DFT results

| Compound | Symmetry | Theory | Remark | net magnetization [μB per atom] |
|---|---|---|---|---|
| Cs2ZnHfS4 | Fddd | PBE | - | 0.00 |
| AcPaO4 | P4/mmm | r2SCAN | - | 0.00 |
| CsInSn2Te6 | P-31m | r²SCAN+rVV10 | - | 0.00 |
| HfWO5 | P-1 | PBE | - | 0.00 |
| trilithium heptaphosphide (Li3P7) | R3m | r²SCANh | - | 0.00 |
| TlCl | R3m | HSE06+D3 | - | 0.00 |
| AcZnPO | P4/nmm | r2SCAN | - | 0.00 |
| Pb2BiSbO6 | R3 | r²SCAN+rVV10 | - | 0.00 |
| Ta2AuBe3 | P6_3/mmc | r2SCAN | - | 0.00 |
| Cs3LuBr6 | R-3 | r²SCAN0 | - | 0.00 |
| Rb2NaCoH6 | Fm-3m | PBE | - | 0.00 |
| CoMnMoO6 | P-421m | PBE+U | - | 0.67 |
| SnRu2O2Cl4 | C2/m | r2SCAN | - | 0.22 |
| SnVF8 | Cmmm | r²SCAN+rVV10 | the magnetic order is undecided | 0.10 |
| NaInS2 | P2 | r²SCAN+rVV10 | - | 0.00 |
| Na2WTcO6 | C2/m | r²SCAN+U | - | 0.00 |